First-principles data

Compound, Symmetry, System, Method, Result
CaV2O4, I41/amd, "Cr substituting for V, 1 in 8", r2SCAN meta-GGA, lattice parameter along the a axis 6.024 Å; c lattice constant 9.199 Å; average nearest-neighbor distance at the 6-coordinate dopant site 2.017 Å; change in cell volume per atom -0.267 %
moissanite-6H (SiC), -, "substitutional Pd on the Si site (site 3 of 3), substituted fraction x = 1/24", r2SCAN meta-GGA, lattice parameter along the a axis 3.090 Å; c lattice constant 15.19 Å; average nearest-neighbor distance at the 4-coordinate dopant site 2.069 Å; change in cell volume per atom 1.266 %
Ta6TiC7, R-3m, "substitutional N on the C site (site 1 of 4), 14.3% N-doped", r2SCAN meta-GGA, lattice parameter along the a axis 3.139 Å; c lattice constant 53.78 Å; average nearest-neighbor distance at the 6-coordinate dopant site 2.255 Å; change in cell volume per atom -0.504 %
RhIr2Te6, C2/m, "Bi substituting for Te (next to 3 Ir), 2.78% Bi", r2SCAN meta-GGA, lattice parameter along the a axis 20.05 Å; b 4.031 Å; c lattice constant 5.408 Å; average nearest-neighbor distance at the 3-coordinate dopant site 2.803 Å; change in cell volume per atom 0.162 %
TaWS2Se2, -, "substitutional As on the Se site (next to 1 Ta and 2 W) in a sheet, substituted fraction x = 1/12", r2SCAN meta-GGA, lattice parameter along the a axis 3.331 Å; b 5.776 Å; out-of-plane distance between the outermost atoms 3.361 Å; average nearest-neighbor distance at the 3-coordinate dopant site 2.585 Å; relative variation of the area per atom -0.323 %
Ca4Al3Si, Pmm2, -, r2SCAN meta-GGA, lattice parameter along the a axis 4.199 Å; b 4.548 Å; c lattice constant 11.42 Å
InGa4AsSb4, R3m, -, r2SCAN meta-GGA, lattice parameter along the a axis 4.333 Å; c lattice constant 53.25 Å
Nb7Mo, I4/mmm, -, r2SCAN meta-GGA, lattice parameter along the a axis 4.631 Å; c lattice constant 13.18 Å; mass density 8.771 g cm⁻³; mean nearest-neighbour (NN) spacing 2.830 Å; min. internuclear distance 2.822 Å
Ca3Al2Si2, C2/m, "substitutional In on the Al site, substituted fraction x = 1/10", r2SCAN meta-GGA, lattice parameter along the a axis 6.122 Å; b 18.54 Å; c lattice constant 4.095 Å; average nearest-neighbor distance at the 3-coordinate dopant site 2.605 Å; change in cell volume per atom 0.836 %
Pt7Pd, Fm-3m, -, r2SCAN meta-GGA, lattice parameter along the a axis 7.867 Å
CdSn4Te5, I4, -, DFT (PBEsol), lattice parameter along the a axis 9.837 Å; c lattice constant 6.238 Å; mass density 6.741 g cm⁻³; mean nearest-neighbour (NN) spacing 3.068 Å; min. internuclear distance 3.035 Å
Co3Si, P6_3/mmc, "substitutional Rh on the Co site, substituted fraction x = 1/18", r2SCAN meta-GGA, lattice parameter along the a axis 4.922 Å; c lattice constant 3.932 Å; average nearest-neighbor distance at the 12-coordinate dopant site 2.491 Å; change in cell volume per atom 1.958 %
Ni6Ga8Al, R-3, -, r2SCAN meta-GGA, lattice parameter along the a axis 6.965 Å; c lattice constant 14.52 Å; mass density 7.651 g cm⁻³; mean nearest-neighbour (NN) spacing 2.418 Å; min. internuclear distance 2.418 Å
AcOH, R-3m, -, r2SCAN meta-GGA, lattice parameter along the a axis 4.202 Å; c lattice constant 20.86 Å
SiO2, I4_1/amd, "substitutional N on the O site (site 1 of 3), 6.25% N-doped", HSE06 hybrid DFT, lattice parameter along the a axis 7.124 Å; c lattice constant 17.84 Å; average nearest-neighbor distance at the 2-coordinate dopant site 1.695 Å; change in cell volume per atom 0.528 %
MgPbSe2, R3m, -, r2SCAN meta-GGA, lattice parameter along the a axis 4.031 Å; c lattice constant 21.28 Å